First-principles data

## Ti$_{3}$Mo$_{2}$ [I4/mmm, No. 139]
DFT (PBEsol) results
wavenumber of the lowest-lying optical phonon at the Brillouin zone centre (negative if imaginary): 58.69 1/cm

## ordered YOI$_{0.75}$Br$_{0.25}$ [Cm, No. 8]
r2SCAN+D3(BJ) results
wavenumber of the lowest-lying optical phonon at the Brillouin zone centre (negative if imaginary): 14.27 1/cm

## BaMnGa2Ge [P4/mmm], +1.2% biaxial strain in the (100) plane
HSE06 hybrid DFT results
wavenumber of the lowest-lying optical phonon at the Brillouin zone centre (negative if imaginary): 104.8 1/cm

## Sc$_{2}$HfIr$_{2}$ [P$\bar{3}$m1, No. 164]
DFT (PBEsol) results
wavenumber of the lowest-lying optical phonon at the Brillouin zone centre (negative if imaginary): 122.2 1/cm
ab-plane electron-phonon resistivity at 300 K: 16.17 micro-ohm cm
phonon-induced electrical resistivity in the c direction at 300 K: 13.70 micro-ohm cm
electron-phonon coupling parameter: 0.267
electron mean free path at 300 K: 9.648 nm

## ordered Cd$_{0.2}$Zn$_{0.8}$Se$_{0.8}$Te$_{0.2}$ [R3m, No. 160], +1.6% biaxial strain in the (11-20) plane
DFT (PBEsol) results
wavenumber of the lowest-lying optical phonon at the Brillouin zone centre (negative if imaginary): 25.96 1/cm

## CuAl [P6/mmm, No. 191], on the lattice of NiAl
HSE06 hybrid DFT results
wavenumber of the lowest-lying optical phonon at the Brillouin zone centre (negative if imaginary): 36.05 1/cm

## Zr2VIn3 [R-3m]
r2SCAN meta-GGA results
wavenumber of the lowest-lying optical phonon at the Brillouin zone centre (negative if imaginary): 38.10 1/cm

## CoAgSn$_{4}$ [P4/mmm, No. 123], on the lattice of CoCuSn4
DFT (PBEsol) results
wavenumber of the lowest-lying optical phonon at the Brillouin zone centre (negative if imaginary): 79.46 1/cm